LDA gives the (0001) surface of C40 NbSi2 [P6222] (6.6 Å film) (remark: doubtful: it includes the strain energy of another functional's geometry) a surface energy per unit area of 2.6 J m⁻².

PBEsol+D3 gives N substituting for C in 3C-SiC [F-43m] (1 in 16) (remark: doubtful) a net spin magnetisation per cell of 0.087 μ_B and a largest single-site spin moment (m_max) of 0.002 μ_B.

PET-MAD-S 1.6 (machine-learned potential) gives the (0001) surface of 4H-Ge [P63/mmc] (19.7 Å film, hydrogen-capped) a surface energy γ relative to the bulk crystal and gas-phase H2 of 0.343 J m⁻².

AM05 gives the (10-10) surface plane of Zr2NbC2N [P-3m1] (thickness t = 5.6 Å) a density of electronic states g(E) within roughly 0.2 eV on either side of the Fermi level of 0.576 states/eV per atom.

r2SCAN predicts that the (10-10) surface plane of β-KBiS2 (thickness t = 7.2 Å) has an electron affinity of 4.2 eV.

PBE predicts that the (101) surface of AgAu [P4/mmm] (14.1 Å film) has a calculated E_gap of 0.0 eV.

HSE06@PBE gives an isolated sheet of gallium telluride GaTe a valence band maximum below the vacuum level of 5.6 eV.

PBE+U predicts that a sheet of NiPO3 [C2/m] (2 layers) (remark: not the ground state) has a calculated E_gap of 2.1 eV.

PBE predicts that Al4P2AsSb [R3m] has an electron band mass of 0.35 m₀.

HSE06 gives the indium gallium selenide InGaSe2 [P-6m2] a calculated largest eigenvalue gap in the neighborhood of the Fermi level of 1.402 eV and a calculated E_gap (HOMO-LUMO) of 1.402 eV.

PBEsol gives an isolated sheet of W3Se5S (remark: doubtful) a valence band maximum below the vacuum level of 5.1 eV.

SevenNet-l3i5+D3(BJ) (machine-learned potential) gives Bi2Sb2SeTe5 [Cm] a K0 of 37 GPa.